Simulation summary

[DD-PBE0 on HSE06 geometries] GaN (gallium nitride), B(Ga)-Mn(Ga) pair, charge +1, spin 3/2, about C1 symmetry, nucleus: Ga with 4 N at 1.93 to 2.00 Å, 3.25 Å from the atom with the most spin: e²qQ/h for ⁶⁹Ga = 16.4 MHz, integrated spin magnetization in the atom's Voronoi volume = 0.010 electrons